First-principles data

Ru(0001) surface under thermal ALD of Ru with Ru3(CO)12, HI and H2 supplied in turn, doses: 10 Pa for 2 s then 100 Pa for 10 s then 100 Pa for 10 s, with 5 s purges by a mean-field microkinetic model on optB88-vdW//rev-vdW-DF2 (worse than guessing on published processes) (remark: this model missed its lab check; the model has no sink for the precursor's carbon, so any that stays limits growth; unlimited, CVD-like growth from an endless supply of gas) => net Ru growth per cycle (100 °C) 2.2 atoms/nm²
Al3Sc (space group Pm-3m), randomly placed interstitial O atoms, 2.9 per 100 lattice sites by r²SCAN on PBEsol geometries => density of states at the Fermi level 0.31 states/(eV atom)
bare Mo(110) surface, N atom (in C2H6N; bonded to 2 C, and to 2 Mo of the surface) of the adsorbed product of the step Ta(NMe2)5 → Ta(NMe2)4* + NMe2*, coverage 0.89 per nm² by r²SCAN+rVV10 (remark: the product may have lower forms) => bond length N-C 1.46 Å, shortest bond length N-Mo (to the surface) 2.20 Å, longest bond length N-Mo (to the surface) 2.24 Å, height above the adsorbate-free surface's top heavy atom 1.8 Å
wurtzite zinc monoxide, Sn-vacancy pair (Sn_{Zn}–Vac_{Zn}), charge +2, spin 1, about Cs symmetry, nucleus: O with 3 Zn at 2.00 to 2.02 Å, with the most spin, mean of 2 alike by r²SCAN on HSE06 geometries (remark: in a test radical the isotropic part was over 25% off the all-electron value) => isotropic ¹⁷O hyperfine coupling a -36.7 MHz, axial ¹⁷O hyperfine coupling b (A∥ = a + 2b) -44.1 MHz
indium mononitride (space group No. 186), 1/3[-12-10](10-10) slip, between atomic planes 2.05 Å apart, with 2×10²⁰ free holes per cm³ by PBEsol on r²SCAN geometries (remark: not checked against measurements) => unstable stacking fault energy (relaxed only along the normal) 1410 mJ/m²
a Si vacancy near the interface of pseudomorphic Si0.75Ge0.25 on Si(001), 7.5 Å into the Si from interface 1, at a site bonded to 4 Si, Fermi level at the VBM of Si0.75Ge0.25, against Si by HSE06 (remark: one site in one model; not checked against measurements) => formation energy (charge +2) 4.49 eV, formation energy (charge +1) 4.32 eV, formation energy (charge 0) 4.22 eV, formation energy (charge -1) 4.69 eV, formation energy (charge -2) 5.31 eV
the W adatom on Si-terminated W5Si3-type W5Si3(101), top atoms shifted to the lowest form found in the cut's own cell by PBEsol (remark: the same calculation in r2SCAN missed its lab check on pure metals' adatoms; its lowest form is W on Si's site plus Si adatom; a lower path may exist) => migration barrier (along [-1-11]) 2.54 eV, activation energy of diffusion, formation plus migration (along [-1-11], stoichiometric crystal at 300 °C) 3.00 eV, migration barrier counted from the lowest metastable state on its path (along [-1-11]) 1.87 eV, saddle-point energy relative to the unreconstructed defect (along [-1-11]) 1.73 eV, migration barrier (across [-1-11]) 2.71 eV, activation energy of diffusion, formation plus migration (across [-1-11], stoichiometric crystal at 300 °C) 3.17 eV
β-Ga2O3 (C2/m) with F on 1.11% of the O sites (6.3×10²⁰ cm⁻³), periodic array of neutral dopants, site beside 3 Ga (1 of them tetrahedral), at the undoped r2SCAN lattice, site symmetry m, no spin-orbit coupling by LAK on r²SCAN geometries (remark: the same calculation in HSE06 missed its lab check; another form is close in energy, and other methods may prefer it) => rise of the absorption edge (undoped host with as many electrons in rigid bands) 0.828 eV, optical effective mass (undoped host with as many electrons in rigid bands) 0.393 m_e, unscreened plasma energy (undoped host with as many electrons in rigid bands) 1.49 eV
In-Zn-O in the amorphous phase (In:Zn at. ratio 1:3), O atom (neighbours Zn at 1.92 Å (which has 4 O), In at 2.23 Å (6 O), In at 2.24 Å (5 O), In at 2.38 Å (6 O)), defect-free, quenched sample 2 by r²SCAN ΔSCF (remark: not checked against measurements; a learned potential made the glass) => core-level O 1s binding-energy shift (relative to its element's mean in the defect-free film) -0.07 eV
gaseous AlFBr, name: bromofluoroaluminium by ωB97X-D3(BJ) => Al-F distance 1.654 Å, Al-Br distance 2.256 Å, Br-Al-F angle 119 degrees
anatase TiO2 supercell of 8 formula units with 1 Zn and 1 W substituting for Ti, lowest arrangement found, stress-free, space group P-42m by r²SCAN+rVV10 (remark: not checked against measurements) => mean bond length of Ti 1.945 Å, effective coordination number of Ti 5.9, mean bond length of Zn 2.048 Å, effective coordination number of Zn 5.9, mean bond length of W 1.906 Å, effective coordination number of W 5.8
a (110) superlattice of rock-salt MgO and BeO, 3 and 1 cation planes in turn, stress-free, space group Pm, pseudocubic axes a ≤ b by r²SCAN+rVV10 (remark: not checked against measurements; from finite fields, so perhaps 2-3% low) => optical permittivity along a 2.91, optical permittivity along b 2.91, optical permittivity along c 2.93